Computed values

reaction RhCp(CO)2* → Rh(CO)2* + (Cp)* on Rh(211) precovered with 1.7 (Cp) per nm², lateral cell area: 1.78 nm² | harmonic transition-state theory on rev-vdW-DF2 (remark: this method missed its lab check on clean surfaces' barriers; the layer rearranges into a higher form than its reference, and a lower one may exist; the search may have missed a lower arrangement of the layer; may be too fast, as any rise to the separated fragments isn't counted) | log10 of the reactive sticking probability at 300 °C, assuming no blocking by the layer 0.0
GaAs(110) with 1 ML OH atop surface Ga and 1 ML H atop surface As (one per site), band of the Ga-O stretch of OH bonded to Ga (3 modes per cell) at the reacting site after the step O-H* + SiMe3(NMe2) → O-SiMe3* + HNMe2, A_cell = 1.4 nm² | GGA-PBEsol (remark: not checked against measurements; the product may have lower forms; rough, from few k-points) | IR intensity per cell summed over both in-plane directions 160 km/mol
Al on In's site with added F near the interface of amorphous HfO2 on amorphous In2O3, 6.7 Å into the amorphous In2O3 from interface 1 | HSE06 hybrid DFT (remark: one site in one model; shallow levels aren't counted; includes a wider rearrangement of the stack; a charge that is stable in HSE06 wasn't tried in r2SCAN) | preferred charge state for a Fermi level at the valence band top of amorphous In2O3 2 e | thermodynamically stable charge state for EF at the a-In2O3 CBM -1 e
aqueous conversion of [Fe(NO3)2(H2O)3] (pentagonal bipyramidal, quintet, ligand bound by 4 O) to [Fe(NO3)2(H2O)4] (octahedral, quintet, ligand bound by 2 O), balanced by liquid water; ligand, in any protonation state: nitrate | LC-ωPBE-D3(BJ)/SMD//B3LYP-D4 with no outer waters (remark: not checked against measurements) | standard Gibbs free energy change at 25 °C 16.8 kJ/mol
InGaZnO4 in a low-density amorphous state at 4.75 g/cm³, O atom (neighbours Zn at 2.00 Å (which has 4 O), Zn at 2.05 Å (4 O), In at 2.11 Å (6 O), In at 2.15 Å (5 O)), pristine, quenched model 6, 1 eV broadening, energies calibrated against the measured ZnO peak | r²SCAN with half a core hole (remark: such values missed their lab check; a learned potential made the glass) | X-ray absorption onset E_onset at the O K edge (0.25 Mb criterion) 531.65 eV | O K-edge XAS intensity-weighted average energy (IWAE, 528–548 eV) 538.75 eV | photon energy of the 1st of 3 absorption maxima at the oxygen K edge 533.8 eV | O K-edge absorption peak energy (2nd of 3 peaks) 537.8 eV | energy of the 3rd of 3 peaks in the O K-edge XAS spectrum 541.2 eV
cubic diamond (C), Ge–vacancy pair (GeC–VC), charge 0, spin 1, about D3d symmetry, nucleus: C with 4 C at 1.54 to 1.56 Å, 2.46 Å from the atom with the most spin, mean of 6 alike | HSE06 hybrid DFT | A(¹³C) principal value (smallest in magnitude) 3.91 MHz | intermediate-magnitude principal value of the ¹³C hyperfine tensor 3.94 MHz | largest-magnitude principal value of the ¹³C hyperfine tensor 7.42 MHz | core contribution to A_iso(¹³C) -1.13 MHz
AlN(0001), with OH on three in four of the top Al atoms and H2O on the rest, after adsorbing 8.0 HCl per nm², 1.00 nm² cell | r²SCAN+rVV10 (remark: a rebuilt layer, which a real surface needn't reach; the polar slab has an unscreened field; the starting surface has a lower form) | average Bader charge, before surface modification, on surface N atoms that receive 1 added H -2.49 e | Q_Bader (mean, after modification) of surface N bonded to 1 added H -2.07 e | average initial length of the N–Al back bonds left unbroken by the modification, for surface N atoms that bond to 1 added H 1.888 Å | mean bond distance from surface N carrying 1 added H to its back-bonded Al neighbours, intact bonds, after modification 1.869 Å
GaN, Al-Be pair (AlGa–BeGa), charge 0, spin 1/2, about Cs symmetry, nucleus: N with 1 Al at 1.90 Å and 3 Ga at 1.96 Å, 2.91 Å from the atom with the most spin | PBEsol on HSE06 geometries | ¹⁴N Fermi contact hyperfine constant 2.87 MHz | dipolar hyperfine coupling T of ¹⁴N (A∥ = A_iso + 2T) 2.62 MHz | CQ(¹⁴N) -0.69 MHz | site spin magnetisation (Voronoi-cell integration) 0.048 electrons
ZnO (wurtzite), Sc content 12.5% of cation sites, compensating cation vacancies 6.25% of cation sites, fully relaxed Zn39Sc6O48 supercell, one special quasi-random structure | DFT-LDA (remark: the same calculation in r2SCAN+rVV10 missed its lab check) | ε∞ perpendicular to c 4.45 | εzz^∞ (z ∥ c) 4.53
a-In–Ga–Zn–O with cation ratio In:Ga:Zn = 2:1:3, O atom (bonded to 1 In and 3 Zn; 2.50 Å from the defect) at interstitial H (charge -1; as a hydroxyl; nearest metals Zn at 2.3 Å, In at 2.5 Å, Zn at 2.6 Å, In at 2.8 Å and In at 2.8 Å) | LAK on r²SCAN geometries (remark: such values missed their lab check; a learned potential made the glass; it may ionize in a larger cell; metals trap two of the electrons, and in HSE06 such forms are almost never as stable as charge +1) | nuclear quadrupole coupling constant C_Q of ¹⁷O 2.47 MHz
decomposition of surface-bound SiH4 to surface-bound SiH3 and H on Si-terminated IrSi(011) (b < a < c) bearing an Si precoverage of 7.6 per nm², lateral cell area: 1.57 nm² | harmonic transition-state theory on rev-vdW-DF2 (remark: this method missed its lab check on clean surfaces' barriers) | log10 k_fwd (s⁻¹) at 200 °C 9.2 | log10 k_fwd (s⁻¹) at 300 °C 9.5 | log10 k_fwd (s⁻¹) at 400 °C 9.7 | log10 of the reverse rate constant in s⁻¹ at 300 °C, per site at unit coverages 3.3 | log10 of the reactive uptake coefficient per gas-surface collision at T = 300 °C -1.8
O-vacancy–2H complex near the interface of an orthorhombic Hf0.5Zr0.5O2(100) layer on amorphous SiO2, in orthorhombic Hf0.5Zr0.5O2, 1.8 Å from interface 1 | TASK (remark: one site in one model; the passivant doesn't stay bonded at the defect; the defect moves or rebonds away from this site; the same calculation in HSE06 missed its lab check) | E(+4/0) − Ev, orthorhombic Hf0.5Zr0.5O2 2.94 eV
H interstitial near the interface between Al2O3 and As-terminated GaAs(001), 4.4 Å into the amorphous Al2O3 from interface 1, the upper As-terminated (001) face of GaAs against Al2O3, bonded to 1 O at charge +1, bonded to 1 Al at charge -1 | TASK (remark: one site in one model; one charge is only metastable; its depth differs with its charge; the same calculation in HSE06 missed its lab check) | E(+1/-1) − EV, with EV of GaAs -0.08 eV
4H-SiC, Re atom occupying a Si lattice site (ReSi), 4H polytype, charge +2, spin 1/2, on the quasi-cubic site of Si, about C1 symmetry, nucleus: Si with 4 C at 1.86 to 1.93 Å, 3.11 Å from the atom with the most spin | PBEsol on HSE06 geometries (remark: the isotropic part lacks core polarization) | ²⁹Si a_iso -32.4 MHz | b(²⁹Si) (A∥ = a + 2b) -2.69 MHz
amorphous In-Ga-O with In:Ga = 1:5, Ga atom (bonded to 5 O; 3.51 Å from the defect) at an O vacancy (charge 0; the missing O was bonded to 4 Ga; nearest metals Ga at 1.5 Å, Ga at 2.0 Å, Ga at 2.3 Å, Ga at 2.4 Å and Ga at 3.3 Å) | r2SCAN meta-GGA (remark: not checked against measurements; a learned potential made the glass; with the core hole its sign may differ) | Ga 1s binding energy shift without final-state effects, relative to the Ga average in the defect-free film -0.39 eV | initial-state contribution to the Ga 1s binding energy shift, referenced to the same atom with no defect present -0.15 eV
a-In–Ga–Zn–O with cation ratio In:Ga:Zn = 1:4:1, O atom (bonded to 1 In and 2 Ga; 2.68 Å from the defect) at an O vacancy (charge 0; the missing O was bonded to 1 In and 2 Ga; nearest metals Ga at 1.8 Å, In at 1.8 Å, Ga at 2.6 Å, Ga at 3.3 Å and Ga at 3.3 Å) | LAK on r²SCAN geometries (remark: such values missed their lab check; a learned potential made the glass) | nuclear quadrupole coupling constant C_Q of ¹⁷O -4.26 MHz
amorphous In-Ga-Zn oxide (In:Ga:Zn = 2:3:1), O atom (bonded to 1 In and 2 Ga; 2.72 Å from the defect) at interstitial H (charge -1; as H on metal; nearest metals Ga at 1.6 Å, In at 1.9 Å, Ga at 2.9 Å, In at 3.3 Å and Ga at 3.4 Å) | LAK on r²SCAN geometries (remark: such values missed their lab check; a learned potential made the glass; usually not the lowest form at this charge; includes a lasting rearrangement of the glass) | nuclear quadrupole coupling constant C_Q of ¹⁷O -3.00 MHz
Os (space group P63/mmc, no. 194), silver impurity atoms dissolved | optB86b-vdW on r²SCAN geometries (remark: the same calculation in r2SCAN missed its lab check on differences between solutes) | equilibrium activation enthalpy of vacancy-assisted diffusion, with its most stable site as the zero of energy 5.83 eV
H-terminated Si(001)-(2×1) except at the reaction site, reaction PH2C(CH3)3(g) → PH2* + C(CH3)3* (dissociative adsorption) at neighbouring atoms of two dimers in one row (bare Si and bare Si), lateral cell area of 2.36 nm² | r²SCAN+rVV10 (remark: not checked against measurements) | adsorption energy before reaction, E(adsorbed) − E(separated) -1.57 eV | reaction energy relative to the separated reactants -2.77 eV
Ga7AlAs8 (space group F-43m), interstitial Ti, an ordered alloy, with the pure elements as reservoirs | r²SCAN with HSE06 band edges (remark: a lower state may be missing; not checked against measurements) | defect formation energy E^f for a mid-gap Fermi level 1.42 eV | most stable charge state with the Fermi level at midgap 1 e
hydroxylated (-111) surface of monoclinic HfO2 with 2.3 terminal and 2.3 bridging OH groups per nm², C atom (in C16H40N4Ta; bonded to 3 H and C; one of 9 alike) of reacted Ta(NtBu)(NEt2)3 (turned into C16H40N4Ta (with H from the slab, on O)), areal coverage of 0.57 per square nanometer | r²SCAN+rVV10 (remark: other products may be lower) | d(C–H) 1.09 Å | bonded C–C distance 1.52 Å | vertical position with respect to the top non-H surface atom prior to adsorption 5.2 Å
CH3CH(CH3)OH on CH2CHCHCH2-precovered Ru(0001) (2.0 CH2CHCHCH2/nm²), lateral cell area: 1.02 nm² | RPBE//rev-vdW-DF2 (remark: the same calculation in rev-vdW-DF2 missed its lab check on clean surfaces) | adsorbate binding energy (negative = attractive) 0.27 eV | adsorption energy relative to that on the clean surface (positive = destabilized) 0.29 eV
ZrSiO4 (space group I41/amd), P on Si's site, charge -2, spin 1/2, about C1 symmetry, nucleus: Zr with 8 O at 2.10 to 2.34 Å, 3.1 Å from the atom with the most spin | PBEsol on HSE06 geometries (remark: this charge is never the stable one; the isotropic part is numerically unsure by about 3 MHz; the isotropic part lacks core polarization) | isotropic hyperfine parameter a for zirconium-91 12.8 MHz
HCOOH* → COOH* + H* on Mo(110) precovered with 1.7 C6H6/nm², lateral cell area: 1.75 nm² | harmonic transition-state theory on r²SCAN+rVV10//rev-vdW-DF2 (remark: the same calculation in rev-vdW-DF2 missed its lab check on clean surfaces' barriers; the barrier may be too high, as the path starts above the reactants' lowest state; any barrier to entering the layer is left out) | log10 of the reactive sticking probability at 300 °C, assuming no blocking by the layer 0.0
low-cristobalite SiO2(101) (single-silanol coverage: 4.9 nm⁻²), band of the bend of OH bonded to Si (one mode per cell) at the reacting site before the step Hf-O-H* + SiH(NMe2)3 → Hf-O-SiH(NMe2)2* + HNMe2 (earlier: HfCl4 binds at O-H and loses Cl as HCl, then H2O replaces the grafted group's Cl with OH, releasing HCl (three times)), A_cell = 1.6 nm² | GGA-PBEsol (remark: such values missed their lab check in r2SCAN+rVV10) | vibrational frequency in the harmonic approximation 1106 cm⁻¹
rearranged form of fluorinated β-Ga2O3(010), with terminal F and bridging F, recoil ejection of O from the surface, O bonded to 3 Ga atoms of the slab and 1.75 Å lower than the highest atom, initial velocity along the outward normal, 1.37 nm² supercell, T = 0 K | r²SCAN molecular dynamics (remark: not checked against measurements) | min. recoil energy required for ejection 9.41 eV | ratio of threshold recoil energy to frozen-atom removal energy 1.18
amorphous Ga-Zn-O with Ga:Zn = 1:5, O atom (bonded to 1 Ga and 2 Zn at 1.83 to 2.02 Å), quenched structure 6, no defects | LAK on r²SCAN geometries (remark: such values missed their lab check; a learned potential made the glass; the sign means little, as η is near 1) | nuclear quadrupole coupling constant C_Q of ¹⁷O -3.66 MHz
gas-phase dissociation Mo(NtBu)(NH2) → Mo(NtBu) + NH2 | CCSD(T)//ωB97X-D3(BJ) (remark: not checked against measurements; a ground state's spin is unsure; spin-contaminated) | bond dissociation energy at 0 K 3.93 eV
AlN:Ca,Si (16.7 and 16.7 cat%, respectively), layered hexagonal structure with the layers fixed flat, in-plane lattice fixed to that of wurtzite (0001) at +2% biaxial strain, one Al32Ca8Si8N48 special quasirandom structure | r²SCAN+rVV10 (remark: not checked against measurements) | unit-cell dimension a 3.244 Å | c-axis lattice constant 4.514 Å
rocksalt-structured MgO/ZnO superlattice with (111) interfaces, repeat unit of 2 + 1 cation layers, cell fully relaxed in P-3m1, pseudocubic a, b, c from shortest to longest | PBEsol on r²SCAN+rVV10 geometries (remark: this method missed its lab check) | high-frequency dielectric constant along a 3.70 | ε∞ (E ∥ b) 3.70 | high-frequency relative permittivity parallel to the c axis 3.70
corundum (Al2O3), S atom occupying an O lattice site (SO), charge state +4, off-site S (interstitial–vacancy-like), free-carrier scattering neglected, defect concentration 1×10²⁰ cm⁻³, directionally averaged | r²SCAN + T-matrix and Boltzmann transport (remark: this method missed its lab check on dopants that give free carriers; the defect's scattering is probably a little low) | lattice contribution to the thermal conductivity at 200 K 37.2 W/mK | lattice contribution to the thermal conductivity at 400 K 18.8 W/mK | lattice contribution to the thermal conductivity at 600 K 13.5 W/mK
Sc-doped polar orthorhombic Hf0.5Zr0.5O2 (Pca2₁) with Sc on 12.5% of cation sites and charge-compensating vacancies on 3.12% of O sites, coherent with the (111) plane of the polar phase at 0% biaxial strain, in its own most stable orientation, one SQS supercell (Hf14Zr14Sc4O62) | r2SCAN meta-GGA (remark: not checked against measurements) | calculated VBM–CBM gap (counting any defect levels) 4.11 eV